{"compound": "gaseous Mo(OSiH2OSiH2OSiH2OSiH2Cl)Cl4", "method": "ωB97X-D3(BJ)", "molecular dipole moment [D]": 2.40}
{"compound": "gaseous SiMe2Ph", "system": "name: dimethyl(phenyl)silicon", "method": "ωB97M-V without VV10//ωB97X-D3(BJ)", "molecular dipole moment [D]": 0.64}
{"compound": "isolated neutral F–Os atom pair", "system": "positive sign corresponds to δ+ on Os, lowest electronic state obtained", "method": "scalar-relativistic r²SCAN", "electric dipole moment at an internuclear distance of 1.1 Å [D]": -2.95, "electric dipole moment at an internuclear distance of 1.2 Å [D]": -2.13, "electric dipole moment at an internuclear distance of 1.3 Å [D]": -1.31, "electric dipole moment at an internuclear distance of 1.4 Å [D]": -0.57, "electric dipole moment at an internuclear distance of 1.5 Å [D]": 0.20, "electric dipole moment at an internuclear distance of 1.6 Å [D]": 0.91}
{"compound": "isolated neutral N–P atom pair", "system": "positive sign corresponds to δ+ on P, lowest electronic state obtained", "method": "scalar-relativistic r²SCAN", "electric dipole moment at an internuclear distance of 0.8 Å [D]": 2.50, "electric dipole moment at an internuclear distance of 0.9 Å [D]": 2.98, "electric dipole moment at an internuclear distance of 1 Å [D]": 3.01, "electric dipole moment at an internuclear distance of 1.1 Å [D]": 2.99, "electric dipole moment at an internuclear distance of 1.2 Å [D]": 2.95, "electric dipole moment at an internuclear distance of 1.3 Å [D]": 2.89}
{"compound": "gaseous Hf(C6H6NO)2(NMe2)2 (C6H6NO has SMILES Cc1cccc([O-])n1)", "system": "from the crystal with space group P-1, 2 formula units per primitive cell, hypothetical packing copied from the Ti analogue", "method": "rev-vdW-DF2", "molecular dipole moment [D]": 3.70, "mean Hf-O bond length [Å]": 2.128, "mean Hf-N bond length [Å]": 2.199}
{"compound": "isolated neutral Kr–In atom pair", "system": "positive sign corresponds to δ+ on In, lowest electronic state obtained", "method": "scalar-relativistic r²SCAN", "electric dipole moment at an internuclear distance of 0.7 Å [D]": -4.21, "electric dipole moment at an internuclear distance of 0.8 Å [D]": -3.96, "electric dipole moment at an internuclear distance of 0.9 Å [D]": -3.65, "electric dipole moment at an internuclear distance of 1 Å [D]": -3.76, "electric dipole moment at an internuclear distance of 1.1 Å [D]": -4.05, "electric dipole moment at an internuclear distance of 1.2 Å [D]": -4.39}
{"compound": "gaseous GaI", "system": "name: gallium monoiodide", "method": "ωB97M-V without VV10//ωB97X-D3(BJ)", "molecular dipole moment [D]": 2.59}
{"compound": "gaseous CaF2", "system": "name: calcium difluoride", "method": "ωB97M-V without VV10//ωB97X-D3(BJ)", "molecular dipole moment [D]": 3.45}